| Crystal | Space group | Case | Functional | Remark | Result |
|---|---|---|---|---|---|
| amorphous oxide with a metal composition of In:Ga:Zn = 3:1:2 | - | In atom (neighbours O at 2.05, 2.08, 2.08, 2.25 and 2.41 Å; nearest metal Zn at 2.85 Å; 5.02 Å from the defect) at an O vacancy holding one H (charge 0; as H on metal; the missing O was bonded to 2 In, 1 Ga and 1 Zn; nearest metals Zn at 1.9 Å, Ga at 2.0 Å, In at 2.1 Å, In at 2.2 Å and Ga at 3.7 Å) | HSE06 on r2SCAN geometries | a learned potential made the glass; it may ionize in a larger cell; this form is never the stable one in HSE06 | spin-up minus spin-down s-electron count in the atomic PAW sphere 0.003 electrons; p-electron spin moment of the atom within its PAW sphere 0.000 electrons; d-projected spin population within the atomic PAW sphere 0.000 electrons |
| polar o-HfO2 with 12.5% of the cations replaced by Ti | - | (001) layer biaxially strained by +2%, one Hf28Ti4O64 quasirandom cell, no configurational averaging | r2SCAN+rVV10 | - | mean net Bader charge of Ti 2.36 e; mean net Bader charge of Hf 2.73 e; mean net Bader charge of O -1.34 e |
| Al7BN8 | Cm, no. 8 | Ru_B, ordered alloy | G0W0 from r2SCAN + r2SCAN relaxation energies | less sure for a partly filled d or f shell; the host's gap may be too narrow; not converged with the cell's size; not checked against measurements | double donor level (2+/+) above E_v 1.11 eV; donor level (+/0) above E_v 2.63 eV |
| boron carbide (B4C) | Cm, no. 8 | Mo_i | DD-RSH-CAM | a lower state may be missing; less sure for a partly filled d or f shell; this method missed its lab check | double acceptor level (-/2-) above E_v 3.12 eV; double acceptor level (-/2-) below E_c 0.90 eV |
| β-silicon nitride | P6_3/m, no. 176 | (O_i–O_i) defect complex, charge 0, on the N site with 3 Si at 1.73 to 1.74 Å, atom: O with 2 Si at 1.61 to 1.71 Å, part of the defect | HSE06 ΔSCF on r2SCAN geometries | such values missed their lab check | O 1s core-level binding energy shift relative to substitutional O on the N site in charge state +1 -3.17 eV |
| platinum (Pt) | - | Sn_Pt | RPBE | the same calculation in PBEsol missed its lab check | triply degenerate eigenvalue of the elastic dipole tensor (> 0 for dilatation of the crystal) 6.2 eV |
| SiCl4 on amorphous HfO2 with 6.7 OH/nm² | - | 0.84 intact molecules per nm² | RPA@PBEsol//r2SCAN+rVV10 | not checked against measurements; one small patch, and a learned potential made the glass; at best metastable, as a reacted form is lower in r2SCAN+rVV10 | adsorption energy, defined as E(adsorbate/surface) − E(surface) − E(free adsorbate) -1.14 eV |
| gaseous SnH3F | - | - | PBE0-D3(BJ) | - | magnitude of the dipole moment 2.75 D; E_HOMO -9.40 eV; computed H-L gap 8.45 eV; zero-point vibrational energy (ZPVE) 57.5 kJ mol⁻¹; standard-state entropy at 298 K 265 J/(mol K); harmonic ν̃ of the most intense IR band 1971 cm-1 |
| clean TiN (100) facet | - | reaction Ru(C6H6)(chd) → Ru(chd)* + C6H6* (Ru(C6H6)(chd) = (benzene)(1,3-cyclohexadiene)ruthenium) at a full inhibitor layer of acetic acid (bound by AcOH → C2H3O2* + ½ H2; 5.6 per nm²), less one molecule per cell,, cell footprint 1.78 nm² | r2SCAN+rVV10 | not checked against measurements; from a constrained structure, not a true saddle; its electronic state is in doubt | energy barrier with respect to the adsorbed state 0.89 eV |
| bare W(110) versus amorphous Si3N4 with 4.3 NH2 and 4.3 NH per nm² | - | initial uptake of HfCl4 after the inhibitor bis(dimethylamino)dimethylsilane (100 Pa; a layer with a one-molecule gap in each cell wherever it stays), precursor pressure at the surface 10 Pa | transition-state theory on r2SCAN+rVV10 (no better than guessing on published processes) | this method missed its lab check on sticking probabilities; first steps on ideal surfaces, not a film's selectivity; one patch of a glass that a learned potential made; the slab has a lower form; this approach missed its lab check on selectivity; uptake on Si3N4 may be too high; uptake on W(110) may be too high | log10 uptake rate on W(110) minus log10 uptake rate on Si3N4 at 150 °C 0.0; log10 uptake rate on W(110) minus log10 uptake rate on Si3N4 at 250 °C 0.0; log10 uptake rate on W(110) minus log10 uptake rate on Si3N4 at 350 °C 0.0 |
| layered hexagonal (held flat) GaN with Lu on 8.33% of the cation sites | - | stress-free, one quasi-random Ga44Lu4N48 cell | GGA-PBEsol | not checked against measurements | cell length a 3.361 Å; cell parameter c 4.694 Å |
| gas-phase ion-pair formation e⁻ + GeMe2Br → GeMe2⁺ + Br⁻ + e⁻ | - | - | B2GP-PLYP-D3(BJ)//ωB97X-D3(BJ) | not checked against measurements | thermodynamic threshold energy at 0 K 7.17 eV |
| Si(100)-(2×1), with one H on each dimer atom | - | reaction Si-H* + GeCl4 → Si-Cl* + GeHCl3, 1.18 nm² cell, gas at 10 Pa | transition-state theory on rev-vdW-DF2//r2SCAN+rVV10 | this method missed its lab check on sticking probabilities | log10 of the net rate per site in s⁻¹ at 150 °C, for this reaction in the absence of competing ones -10.7; log10 of the net rate per site in s⁻¹ at 250 °C, for this reaction in the absence of competing ones -8.6; log10 of the net rate per site in s⁻¹ at 350 °C, for this reaction in the absence of competing ones -7.1; log10 of the net rate per site in s⁻¹ at 450 °C, for this reaction in the absence of competing ones -6.0 |
| alpha-GeSe | Pnma | B on Se's site | r2SCAN+rVV10 | this charge state isn't settled | nearest-neighbor B-Se distance (charge state +3) 1.99 Å; magnitude of the B displacement from its lattice site for defect charge +3 1.56 Å; nearest-neighbor B-Ge distance (charge state 0) 2.12 Å; magnitude of the B displacement from its lattice site for defect charge 0 1.13 Å; nearest-neighbor B-Ge distance (charge state -2) 2.11 Å; magnitude of the B displacement from its lattice site for defect charge -2 0.27 Å |
| W | Im-3m | free-standing 0.62 nm diameter [100] nanowire, 6 atoms per repeat | PBEsol on rescaled r2SCAN geometries | - | electronic density of states at the Fermi energy, N(E_F) 1.26 states/(eV atom) |
| gas-phase dissociation Mn(iPr-amd) → Mn + iPr-amd | - | iPr-amd: N,N'-diisopropylacetamidinato | r2SCAN-D4//ωB97X-D3(BJ) | not checked against measurements | bond strength (BDE, 0 K) 3.15 eV |
| krutaite (copper diselenide) | - | r2SCAN-relaxed structure | r2SCAN+SOC | - | Sharvin conductance per unit area through the (001) plane 0.463 ×10¹⁵ S/m²; Sharvin conductance per unit area through the (110) plane 0.481 ×10¹⁵ S/m²; Sharvin conductance per unit area through the (111) plane 0.504 ×10¹⁵ S/m² |
| InGaZnO4 (amorphous, low density, 5.53 g/cm³) | - | Zn atom (neighbours O at 1.94, 2.04 and 2.06 Å; nearest metal Ga at 2.76 Å; 1.94 Å from the defect) at an O vacancy (charge +1; the missing O was bonded to 1 Ga and 2 Zn; nearest metals Ga at 1.6 Å, Zn at 1.9 Å, Ga at 3.0 Å, Zn at 3.2 Å and Ga at 3.7 Å) | HSE06 on r2SCAN geometries | not checked against measurements; a learned potential made the glass; the isotropic part lacks core polarization; this form is never the stable one in HSE06 | A_iso(⁶⁷Zn) 329 MHz; principal ⁶⁷Zn HFCC (smallest in magnitude) 318 MHz; ⁶⁷Zn hyperfine tensor eigenvalue of second-largest magnitude 320 MHz; principal value of A(⁶⁷Zn) with the largest magnitude 350 MHz |
| methylated a-SiO2 representing SiOCH, with surface densities of 2.8 nm⁻² for Si-CH3 and 1.4 nm⁻² for OH | - | reaction O-[C3H9Si]* + Hf(NMe2)4 → O-Hf(NMe2)3* + [C3H9Si]NMe2 (Hf(NMe2)4 = tetrakis(dimethylamido)hafnium) at a full inhibitor layer of (dimethylamino)trimethylsilane (bound by SiMe3(NMe2) + H* → SiC3H9* + C2H7N; 0.7 per nm²), lateral cell area 1.45 nm², under 10 Pa of gas | transition-state theory on rev-vdW-DF2//r2SCAN+rVV10 | not checked against measurements; an unconfirmed saddle; one patch of a glass that a learned potential made; the slab may have a lower form; with estimated vibrations | log10 of the net rate per site in s⁻¹ at 150 °C, for this reaction in the absence of competing ones -15.9; log10 of the net rate per site in s⁻¹ at 250 °C, for this reaction in the absence of competing ones -13.9; log10 of the net rate per site in s⁻¹ at 350 °C, for this reaction in the absence of competing ones -12.5 |
| surface reaction SiH3N(C(CH3)(NCH(CH3)2))(CH(CH3)2)(ads) → SiH2N(C(CH3)(NCH(CH3)2))(CH(CH3)2)(ads) + H(ads) on NiSi2(111) (Si termination) | - | - | harmonic transition-state theory on RPBE//rev-vdW-DF2 | - | log10 of the reverse reaction rate per site in s⁻¹ at unit coverages and 300 °C -5.4; reactive sticking coefficient at 300 °C (log10) -26.9 |
| C14 HfAl2 | - | r2SCAN-relaxed structure | r2SCAN+SOC + Boltzmann transport with a constant mean free path | the same calculation in r2SCAN missed its lab check | effective carrier density derived from the magnitude of the averaged Hall coefficient at 295 K 0.603 ×10²² cm⁻³; ratio of Hall mobility to mean free path (in nm) at 295 K 2.19 cm² V⁻¹ s⁻¹ |
| HfO2-on-SiO2 dielectric stack on the (001) surface of silicon | - | Si atom (bonded to 4 Si at 2.36 to 2.38 Å; 5.4 Å from the defect's centre; 1.7 Å into the Si from the Si/SiO2 interface at the channel's upper face) at interstitial H (charge -1; 0.9 Å into the amorphous SiO2 from the Si/SiO2 interface at the channel's upper face) in a stack | HSE | one small model of the interface | q_IAO(Si) in the ground state -0.18 e |
| 4H-SiC | P63mc | interstitial F next to interstitial F, 4H polytype, charge 0, C1 symmetry, atom: the defect's F nearest to Si, with 3 Si and 1 F as neighbours | r²SCAN | - | highest single-atom vibrational wavenumber with all other atoms frozen 525 cm-1; middle principal Einstein frequency of the atom with the rest of the lattice held fixed 442 cm-1; Einstein wavenumber along the softest principal axis (all other atoms fixed) 396 cm-1 |
| pre-reactive complex for the protonolysis reaction SiH2Cl2 + HN(CH3)2 → SiHCl2N(CH3)2 + H2 in the gas phase | - | singlet spin state | ωB97X-D3(BJ) | - | silicon–hydrogen distance for the bond that the reaction cleaves 1.48 Å; MBO of the Si–H bond that breaks in the reaction 0.94; hydrogen–nitrogen distance for the bond that the reaction cleaves 1.02 Å; MBO of the H–N bond that breaks in the reaction 0.95; Si-N bond distance (bond that forms during the reaction) 2.20 Å; MBO(Si–N) for the bond formed during the reaction 0.41 |
| splitting of Rh(SiH3)(CO)⁺ in vacuum into neutral Rh(CO) and the SiH3 cation | - | - | ωB97M-V//ωB97X-D3(BJ) | not checked against measurements; unsure, as CCSD(T) disagrees | 0 K dissociation energy 3.07 eV |
| aluminum nitride (AlN) | - | Zn_Al, ground-state configuration in each charge state | DD-r2SCAN | not checked against measurements | relaxation volume in charge state 0 4.3 Å³; biaxial strain coefficient of the formation energy, (001) plane, tensile strain positive, charge state q = 0 -135 meV/%; strain coefficient of the formation energy for uniaxial stress along [100], tension positive, charge state q = 0 -48 meV/% |
| gas-phase electron-impact dissociative ionization e + C2F5CH2OH → CF3CF2CHOH⁺ + H + 2e | - | parent molecule: 2,2,3,3,3-pentafluoro-1-propanol | ωB97M-V//ωB97X-D3(BJ) | - | thermodynamic threshold energy at 0 K 12.11 eV |
| Ni2Al3 | P-3m1, no. 164 | (11-21) facet, outer planes as cut: Al/Al/Ni/Al at depths of 0.0/0.6/0.9/1.2 Å, axes: 4.0 × 4.0 × 4.9 Å | rev-vdW-DF2 | not checked against measurements | WF 4.3 eV |
| reaction Ir(CH2CHCH2)3(g) + 21 O3(g) → Ir(s) + 9 CO2(g) + 9/2 H2(g) + 21 O2(g) + 3 H2O(g) | - | - | ωB97M-V with measured sublimation enthalpies | this method missed its lab check | reaction enthalpy ΔH at T = 298 K -85.45 eV |
| calcium monosilicide (CaSi) | Cmcm, no. 63 | O_i | LAK + defect scattering theory | not checked against measurements | orientationally averaged specific residual resistivity (dilute limit) 33.8 μΩ cm per at.% |
| gas-phase dissociative electron attachment e⁻ + TeH(NEtMe) → Te(NEtMe) + H⁻ | - | - | CCSD(T)//ωB97X-D3(BJ) | not checked against measurements | thermodynamic threshold energy at 0 K 1.81 eV |
| gas-phase reaction C2H4 → CH2CH + H | - | - | RPBE//PBE0-D3(BJ) | - | ΔH_rxn at 298 K 434.2 kJ mol⁻¹ |